Computed values

Task: estimate the RPBE result for a (10-13) slab of Hf2Zr3N4 (hafnium zirconium nitride) (space group No. 164).
Answer: non-dissociative CO adsorption energy with the RPBE functional -2.76 eV